{"compound": "TiVF6", "space_group": "R-3", "system": "at 300 K", "method": "r2SCAN+U", "median phonon mean free path for heat conduction [nm]": 8.9, "median phonon group velocity (heat-carrying modes) [km s⁻¹]": 2.9, "median lifetime of heat-carrying phonons [ps]": 3.3}
{"compound": "HgIn4P4S", "space_group": "R3m", "system": "at 600 K", "method": "r2SCAN+rVV10", "median phonon mean free path for heat conduction [nm]": 11, "median phonon group velocity (heat-carrying modes) [km s⁻¹]": 1.9, "median lifetime of heat-carrying phonons [ps]": 6.2}